DFT results

HSE gives the Σ5 (001) twist grain boundary in diamond-cubic C (remark: from thin grains and few k-points, so it can be tenths of an eV off) a calculated forbidden gap of 5.19 eV, a highest occupied level vs. bulk VBM of -0.39 eV and a lowest empty level referenced to the bulk CBM of -0.57 eV. RPBE//r2SCAN+rVV10 predicts that the etch step *NbF2 + *F → NbF3(g) (the Nb is an adatom, and takes F from the terrace) on Nb(110) with 3.3×10¹⁴ cm⁻² F adsorbed on the terrace (1.23 nm² supercell) (remark: not checked against measurements) has an E_a of 0.63 eV and an E_a,rev (from the adsorbed products) of 0.16 eV. r2SCAN-D4//PBE0-D3(BJ) gives the gas-phase reaction GaH2(OtBu) → GaH + tBuOH (remark: not checked against measurements) a H_TS − H_reactants at 298 K, single step of 213.1 kJ/mol. PBE0-D3(BJ)//ωB97X-D3(BJ) predicts that the gas-phase reaction HfCp2Cl2 + Si(OH)(CH3)(OSiH3)2 → Hf(OSi(CH3)(OSiH3)2)Cp2Cl + HCl (second reactant: a molecular model of a silanol beside a methyl; surface modeled: a low-k organosilicate) (remark: not checked against measurements; the saddle lies below the separated products) has a ΔH‡ (298 K, singlet path, vs. separated reactants) of -14.9 kJ/mol. r²SCAN predicts that Co_Mo at the (110) stacking fault in MoSi2 (space group #139) (one half-crystal displaced by 1/4[1-11] relative to the other) has a m_Co at the fault-plane nearest site of 0.96 Bohr magnetons and a magnetic moment of the cobalt atom at a site remote from the fault plane of 1.33 Bohr magnetons. r2SCAN+rVV10 gives lanthanum and phosphorus co-doped tetragonal-phase Hf0.5Zr0.5O2 (P42/nmc), at 6.25% and 6.25% of cation sites, respectively (fully relaxed, single Hf14Zr14La2P2O64 SQS) (remark: not checked against measurements; the tetragonal cell is distorted, and is tetragonal only on average) a shortest pseudocubic lattice parameter of 5.102 Å, an intermediate axis length of the pseudocubic unit cell of 5.126 Å and a long-axis lattice parameter of the pseudocubic cell of 5.212 Å. r²SCAN gives the 13 non-hydroxyl O atoms (those within 4 Å of the defect) at interstitial H (charge +1; as a hydroxyl; nearest metals Ga at 2.3 Å, Ga at 2.6 Å, In at 2.8 Å, In at 3.1 Å and In at 3.1 Å) in a-InGaZnO4 (cooling rate 3 K/ps) (remark: not checked against measurements; a learned potential made the glass; without the cell's charged background, about 0.2 eV higher per unit of positive charge) an initial-state contribution to the mean oxygen 1s binding-energy shift from the same atoms in the absence of the defect of 0.12 eV. r2SCAN on HSE06 geometries predicts that Al on Si's site next to a vacancy of N in β-Si3N4 (space group P63/m) (charge -1, spin 1/2, on the N site with 3 Si at a mean 1.73 Å, about Cs symmetry, nucleus: Al with 3 N at 1.87 to 1.89 Å, part of the defect, 2.72 Å from the atom with the most spin) has a ²⁷Al C_Q of 2.85 MHz and a Voronoi spin population of the atom of 0.086 electrons. r2SCAN+rVV10 on r2SCAN geometries gives an Ir atom inserted into amorphous HfO2 (charge state 0, averaged over cells) (remark: not checked against measurements; a learned potential made the glass; a lower path may be missing) a diffusion barrier for 10 Å of travel starting at the global-minimum site of 3.06 eV. ωB97M-V//r2SCAN+rVV10 predicts that the reaction ZnBr2* → Zn vacancy + ZnBr2(g) at a top Zn atom (originally bonded to 5 F) on ZnF2 surface with (110) orientation (1.65 nm² supercell) (remark: not checked against measurements) has a ΔE_des of the etch product of 2.93 eV. PBE0-D3(BJ)/SMD//B3LYP-D4 with no outer waters predicts that the aqueous conversion of [Ni(C3H2O4)(H2O)4] (octahedral, triplet, ligand bound by 2 carboxyl O) to [Ni(C3H2O4)(H2O)5] (octahedral, triplet, ligand bound by 1 carboxyl O) (balanced by liquid water; ligand, in any protonation state: malonate) (remark: not checked against measurements) has a standard free energy change ΔG° at 25 °C of 22.7 kJ/mol. PBE0-D3(BJ)/SMD//B3LYP-D4 with 12 explicit outer waters gives the aqueous equilibrium [TaO(OH)3(H2O)2] + H2PO2⁻ + H⁺ ⇌ [Ta(H2PO2)(OH)4(H2O)] + H2O (ligand, in any protonation state: hypophosphite) (remark: not checked against measurements, and ωB97M-V/SMD's mean absolute error on binding constants is 1.8 log units) a decadic logarithm of K_eq at 25 °C of 6.0. TASK on r2SCAN geometries predicts that heavily indium-doped 3C-SiC (F-43m) with 1.56% carbon-site substitution (7.6×10²⁰ cm⁻³) (periodically repeated neutral dopants, lattice constants fixed at the undoped r2SCAN values, no SOC) (remark: not checked against measurements) has a calculated mean energy of the second-lowest minority-spin impurity band in the gap (above the valence band edge) of 1.89 eV, a calculated bottom of the second-lowest minority-spin impurity band in the gap (above the valence band edge) of 1.73 eV, a calculated top of the second-lowest minority-spin impurity band in the gap (above the valence band edge) of 2.08 eV, a filling of the second-lowest minority-spin impurity band in the gap of 51 %, a share on In of the second-lowest minority-spin impurity band in the gap of 31 % and a weight of the second-lowest minority-spin in-gap impurity band on the atoms neighboring In of 25 %. ωB97M-V//ωB97X-D3(BJ) gives gaseous Bi(vinyl)2 (name: divinylbismuth) an E(cation, optimized) − E(cation, neutral geometry) of -0.06 eV and a change in anion energy upon geometry optimization from the neutral structure of -0.07 eV. r2SCAN ΔSCF on r2SCAN+rVV10 geometries gives an O atom (in C5H6F3O2; bonded to H and C; donating an H bond to O) of reacted trifluoroacetylacetone (enol) (turned into C5H6F3O2 (with H from the slab, on Si)) on H-terminated Si(100)-(2×1) (one H per dimer atom) (adsorbed at a surface density of 0.85 × 10¹⁴ per cm²) (remark: not checked against measurements; other products may be lower) a core-level O 1s binding-energy shift (relative to O bonded to C in gaseous Htfac) of -0.39 eV, an initial-state part of the O 1s shift (relative to O bonded to C in gaseous Htfac) of 0.16 eV and a final-state (screening) part of the O 1s shift (relative to O bonded to C in gaseous Htfac) of -0.55 eV. HSE06+D3(BJ) predicts that a regular Sn-Al bond with added H near the interface of amorphous Al2O3 on SnO(001) (0.7 Å into the SnO from interface 1) (remark: one site in one model; the passivant doesn't stay bonded at the defect; the defect moves or rebonds away from this site) has a net spin moment of the cell at charge -1 of 0.00 Bohr magnetons, a d_min of the H atom (bond to Sn, q = -1) of 1.848 Å and a net atomic charge on the H atom from IAO population analysis, charge state -1 of -0.24 e. ωB97X-D3(BJ) gives gaseous PdMe2⁺ (doublet, cation of: dimethylpalladium) a Hirshfeld charge on Pd of 0.83 e, a Hirshfeld partial charge on each Me ligand of 0.08 e, a Hirshfeld spin density on Pd of 0.62 and a Hirshfeld spin density on each methyl ligand of 0.19. HSE06 on r2SCAN+rVV10 geometries gives AlN:Mg,Hf (4.17 and 4.17 cat%, respectively), layered hexagonal structure with the layers fixed flat (fully relaxed, single Al44Mg2Hf2N48 SQS) (remark: not checked against measurements) a ΔE vs. wurtzite (B4) of 179.5 meV per formula unit. r2SCAN+rVV10 with PBEsol's Born charges and ε∞ gives TiO2 (anatase, 8 f.u. cell, 5 Sn in place of Ti) (space group P2, single quasi-random configuration, referred to ideal anatase axes with a ≤ b, one domain at 0 K, cell clamped at its stress-free size and shape) (remark: this method missed its lab check) a ⟨ε_s⟩ of 14.9, a static κ along the a axis of 15.9, a b-axis static k value of 15.9 and a static dielectric constant along c of 13.0. RPBE//rev-vdW-DF2 gives IrH(PF3)3(a) → IrH(PF3)2(a) + PF3(a), IrAl(110), Al/Ir termination (remark: this method puts whole depositions too far uphill) a surface reaction energy ΔE, each adsorbate in its own cell of -1.17 eV. rev-vdW-DF2 gives the reaction 10/3 RhAl(s) + [RhCl(CO)2]2(g) → 4/3 Al2O3(s) + 16/3 Rh(s) + 4 C(s) + 1/3 [AlCl3]2(g) (remark: this method missed its lab check, putting depositions too far uphill) a ΔE_elec of reaction of -10.86 eV, a Gibbs free energy change at 200 °C for gaseous reactants and products each at 1 bar of -9.31 eV, a Gibbs free energy change at 300 °C for gaseous reactants and products each at 1 bar of -9.00 eV and a Gibbs free energy change at 400 °C for gaseous reactants and products each at 1 bar of -8.68 eV. DD-RSH-CAM predicts that a Sn-on-Se substitution in rhombohedral InSe (lattice site of multiplicity 3 and Wyckoff letter a, bonded to 3 In, bond lengths averaging 2.65 Å) (remark: a further charge may be stable) has an upper limit of the stable charge-state range of 0.00 e. harmonic transition-state theory on RPBE//rev-vdW-DF2 gives the reaction Ti(N(CH3)2)N* → TiN* + N(CH3)2* on N/Ti-terminated TiN(100) a base-10 logarithm of the forward reaction rate constant in s⁻¹ at 200 °C of -6.5, a base-10 logarithm of the forward reaction rate constant in s⁻¹ at 300 °C of -3.1, a base-10 logarithm of the forward reaction rate constant in s⁻¹ at 400 °C of -0.7 and a 300 °C reverse rate constant per site at unit coverages, log10(k/s⁻¹) of 5.0. rev-vdW-DF2 predicts that interstitially dissolved O in the subsurface region of RhAl(110) terminated by Al and Rh (adsorbate density 5.3 O nm⁻² (4/cell), lowest-energy subsurface position of the weakest-bound atom for depths down to 2.15 Å, remaining adsorbates on the surface) has a lowest of the three vibrational frequencies of O (host atoms fixed) of 280 cm-1, a middle of the three vibrational frequencies of O (host atoms fixed) of 303 cm-1 and an O vibrational frequency (highest of three modes, frozen lattice) of 616 cm-1.